{"compound": "amorphous SiO2 with 4.1 OH per nm²", "system": "reaction O-H* + Ir(acac)3 → O-Ir(acac)2* + Hacac (Ir(acac)3 = tris(acetylacetonato)iridium) at a full inhibitor layer of (dimethylamino)trimethylsilane (bound by SiMe3(NMe2) + H* → SiC3H9* + C2H7N; 2.8 per nm²), less one molecule per cell,, 1.45 nm² cell, gas at 10 Pa", "method": "transition-state theory on rev-vdW-DF2//r2SCAN+rVV10", "remark": "not checked against measurements; one patch of a glass that a learned potential made; the slab has a lower form; with estimated vibrations", "Arrhenius activation energy of the gaseous product's desorption step, 250 °C [eV]": 0.65, "decadic logarithm of the rate constant for release of the gaseous product from the surface in s⁻¹ at 250 °C": 11.5}
{"compound": "a-Al₂O₃ slab with 7.2 surface OH per nm²", "system": "reaction O-H* + SiHCl3 → O-SiHCl2* + HCl, 1.11 nm² slab cell, gas phase at 10 Pa", "method": "transition-state theory on ωB97M-V//r2SCAN+rVV10", "remark": "not checked against measurements; one patch of a glass that a learned potential made; other bonds change too; the slab has a lower form", "Arrhenius activation energy of the gaseous product's desorption step, 250 °C [eV]": 0.36, "decadic logarithm of the rate constant for release of the gaseous product from the surface in s⁻¹ at 250 °C": 11.3}
{"compound": "β-Si₃N₄(0001) with 6.0 × 10¹⁴ cm⁻² OH and 6.0 × 10¹⁴ cm⁻² NH", "system": "reaction O-H* + Hf(MeCp)2Me2 → O-Hf(MeCp)2Me* + CH4 (Hf(MeCp)2Me2 = dimethylbis(methylcyclopentadienyl)hafnium), 1.50 nm² slab cell, gas phase at 10 Pa", "method": "transition-state theory on r2SCAN+rVV10", "remark": "not checked against measurements; the slab has a lower form", "Arrhenius activation energy of the gaseous product's desorption step, 250 °C [eV]": 0.06, "log10 of the pre-exponential factor for product desorption in s⁻¹ at 250 °C": 12.8, "decadic logarithm of the rate constant for release of the gaseous product from the surface in s⁻¹ at 250 °C": 12.2}
{"compound": "a-HfO₂ slab with 6.7 surface OH per nm²", "system": "reaction C5H13O3Si* + H* → C5H14O3Si at a full inhibitor layer of trimethoxy(propyl)silane (bound by Si(nPr)(OMe)3 + H* → SiC5H13O2* + CH4O; 2.5 per nm²), A = 1.19 nm² per cell", "method": "transition-state theory on ωB97M-V//r2SCAN+rVV10", "remark": "r2SCAN+rVV10 missed its lab check on layers' densities and losses; one patch of a glass that a learned potential made", "Arrhenius activation energy of the gaseous product's desorption step, 250 °C [eV]": 1.06, "decadic logarithm of the rate constant for release of the gaseous product from the surface in s⁻¹ at 250 °C": 9.7}